Simulation summary

ordered LaGa0.5Al0.5O3 (C2/m, no. 12) | DFT (r2SCAN) (remark: without LO-TO splitting) | highest optical phonon frequency at Γ: 745 1/cm
ScSiTe3 (P-31m, no. 162) | r2SCAN+rVV10 (remark: without LO-TO splitting) | highest optical phonon frequency at Γ: 518 1/cm
Mn3CrO6 (R-3) | r2SCAN+U (remark: without LO-TO splitting) | highest optical phonon frequency at Γ: 657 1/cm
Ca2VO4 (P21/c, no. 14) | r2SCAN+U (remark: has imaginary modes; without LO-TO splitting) | highest optical phonon frequency at Γ: 825 1/cm
RbNaS (P4/nmm, no. 129) | r2SCAN+rVV10 (remark: without LO-TO splitting) | highest optical phonon frequency at Γ: 234 1/cm
AlTaO4 (Cmmm) | DFT (r2SCAN) (remark: has imaginary modes; without LO-TO splitting) | highest optical phonon frequency at Γ: 859 1/cm
K2Mg(CO3)2 (R-3m, no. 166) | DFT (r2SCAN) (remark: without LO-TO splitting) | highest optical phonon frequency at Γ: 1443 1/cm
SnMo(PO4)2 (C2/m) | r2SCAN+U (remark: has imaginary modes; without LO-TO splitting) | highest optical phonon frequency at Γ: 1173 1/cm
Cs2KMoF6 (Fm-3m) | r2SCAN+U (remark: without LO-TO splitting) | highest optical phonon frequency at Γ: 524 1/cm
Sr3US6 (R-3c, no. 167) | r2SCAN+rVV10 (remark: without LO-TO splitting) | highest optical phonon frequency at Γ: 377 1/cm
BaCu(TeO3)2 (C2/c, no. 15) | DFT (r2SCAN) (remark: without LO-TO splitting) | highest optical phonon frequency at Γ: 789 1/cm
NiTa2O6 (P42/mnm, no. 136) | r2SCAN+U (remark: without LO-TO splitting) | highest optical phonon frequency at Γ: 886 1/cm
In2ZrF6 (C2/m, no. 12) | r2SCAN+rVV10 (remark: has imaginary modes; without LO-TO splitting) | highest optical phonon frequency at Γ: 581 1/cm
Cu7Ag (P4/mmm) | DFT (r2SCAN) (remark: without LO-TO splitting) | highest optical phonon frequency at Γ: 249 1/cm
TaWO5 (C2/c, no. 15) | r2SCAN+U (remark: has imaginary modes; without LO-TO splitting) | highest optical phonon frequency at Γ: 956 1/cm
Ag5F8 (C2/m, no. 12) | DFT (r2SCAN) (remark: has imaginary modes; without LO-TO splitting) | highest optical phonon frequency at Γ: 490 1/cm